Calculated properties

[r²SCAN+rVV10] Pb2SeBr2 [R-3m]: length of lattice vector a = 4.362 angstrom, length of lattice vector c = 29.62 angstrom, density ρ = 6.668 g/cm^3, mean distance to the closest neighbouring atom = 3.045 angstrom
[DFT-r2SCAN] Al1 Cu1 O6 Sn2 [R3, No. 146], at 8 GPa: length of lattice vector a = 5.204 angstrom, length of lattice vector c = 13.35 angstrom, density ρ = 6.747 g/cm^3, mean distance to the closest neighbouring atom = 1.944 angstrom
[DFT-r2SCAN] BaSr2CaO4 [Cmmm], -0.8% biaxial strain in the (001) plane: length of lattice vector a = 7.273 angstrom, lattice parameter b = 10.25 angstrom, length of lattice vector c = 3.662 angstrom, density ρ = 5.067 g/cm^3, mean distance to the closest neighbouring atom = 2.516 angstrom, distance from barium to the closest atom in its first coordination shell = 2.672 angstrom
[DFT-r2SCAN] Cl6 In2 La1 Na1 [R3, No. 146]: length of lattice vector a = 7.681 angstrom, length of lattice vector c = 18.64 angstrom, density ρ = 3.161 g/cm^3, mean distance to the closest neighbouring atom = 2.845 angstrom, average distance from In to its 6 nearest neighbors = 3.223 angstrom
[DFT-r2SCAN] Al4 Ga1 P1 Sb4 [R3m, No. 160], +2% biaxial strain in the (0001) plane: length of lattice vector a = 4.350 angstrom, length of lattice vector c = 51.78 angstrom, density ρ = 4.085 g/cm^3, mean distance to the closest neighbouring atom = 2.599 angstrom, distance from phosphorus to the closest atom in its first coordination shell = 2.378 angstrom, maximum distance from P to its first-shell neighbors = 2.589 angstrom
[DFT-r2SCAN] Al2 As2 B1 P1 [P3m1, No. 156], at 3 GPa: length of lattice vector a = 3.712 angstrom, length of lattice vector c = 9.314 angstrom, density ρ = 3.669 g/cm^3, mean distance to the closest neighbouring atom = 2.231 angstrom, distance from phosphorus to the closest atom in its first coordination shell = 2.222 angstrom, maximum distance from P to its first-shell neighbors = 2.341 angstrom
[DFT-r2SCAN] Ba2 Lu2 O5 [P4/mmm, No. 123]: length of lattice vector a = 4.307 angstrom, length of lattice vector c = 8.329 angstrom, density ρ = 7.572 g/cm^3, mean distance to the closest neighbouring atom = 2.302 angstrom, distance from barium to the closest atom in its first coordination shell = 2.791 angstrom, maximum distance from Ba to its first-shell neighbors = 3.217 angstrom
[DFT-r2SCAN] Al1 P1 S3 Se1 [P1, No. 1]: length of lattice vector a = 5.640 angstrom, lattice parameter b = 5.745 angstrom, length of lattice vector c = 5.917 angstrom, density ρ = 2.705 g/cm^3, mean distance to the closest neighbouring atom = 2.119 angstrom, distance from aluminum to the closest atom in its first coordination shell = 2.276 angstrom
[DFT-PBEsol] A15 Mo3Si [Pm-3n]: length of lattice vector a = 4.862 angstrom, density ρ = 9.131 g/cm^3, mean distance to the closest neighbouring atom = 2.503 angstrom [lab value: a = 4.9 Å (A15), density 8.97 g/cm³ (A15, X-ray)]
[DFT-r2SCAN] Ba2 Br2 C1 N2 [C2/m, No. 12], -1% biaxial strain in the (001) plane: length of lattice vector a = 10.27 angstrom, lattice parameter b = 4.635 angstrom, length of lattice vector c = 7.910 angstrom, density ρ = 4.213 g/cm^3, mean distance to the closest neighbouring atom = 2.258 angstrom, distance from bromine to the closest atom in its first coordination shell = 3.253 angstrom
[DFT-r2SCAN] Li1 Na1 O2 [P6̄m2, No. 187]: length of lattice vector a = 3.527 angstrom, length of lattice vector c = 4.049 angstrom, density ρ = 2.358 g/cm^3, mean distance to the closest neighbouring atom = 1.923 angstrom
[DFT-r2SCAN] C1 Ge1 Sn6 [P3m1, No. 156], +2.4% biaxial strain in the (0001) plane: length of lattice vector a = 4.382 angstrom, length of lattice vector c = 14.29 angstrom, density ρ = 5.569 g/cm^3, mean distance to the closest neighbouring atom = 2.563 angstrom, distance from carbon to the closest atom in its first coordination shell = 2.209 angstrom, maximum distance from C to its first-shell neighbors = 2.209 angstrom
[DFT-r2SCAN] alpha-Ge₃N₄, -1.2% uniaxial strain along [11-20]: length of lattice vector a = 8.214 angstrom, length of lattice vector c = 5.955 angstrom, density ρ = 5.271 g/cm^3, mean distance to the closest neighbouring atom = 1.829 angstrom, distance from germanium to the closest atom in its first coordination shell = 1.821 angstrom, maximum distance from Ge to its first-shell neighbors = 1.848 angstrom [lab value: unstrained Ge3N4 (α, P31c): a = 8.202, c = 5.941 Å, density 5.25 g/cm³]
[DFT-r2SCAN] Al2 In2 P1 Sb3 [R3m, No. 160], -1% biaxial strain in the (0001) plane: length of lattice vector a = 4.332 angstrom, length of lattice vector c = 43.38 angstrom, density ρ = 4.805 g/cm^3, mean distance to the closest neighbouring atom = 2.612 angstrom, distance from aluminum to the closest atom in its first coordination shell = 2.379 angstrom, maximum distance from Al to its first-shell neighbors = 2.663 angstrom
[DFT-r2SCAN] In1 N3 Sc2 [Immm, No. 71], +2% uniaxial strain along [100]: length of lattice vector a = 3.302 angstrom, lattice parameter b = 4.537 angstrom, length of lattice vector c = 9.630 angstrom, density ρ = 5.679 g/cm^3, mean distance to the closest neighbouring atom = 2.251 angstrom, distance from scandium to the closest atom in its first coordination shell = 2.242 angstrom
[DFT-r2SCAN] RuCoNi2Si8 [P4/mmm]: length of lattice vector a = 5.452 angstrom, length of lattice vector c = 5.366 angstrom, density ρ = 5.228 g/cm^3, mean distance to the closest neighbouring atom = 2.323 angstrom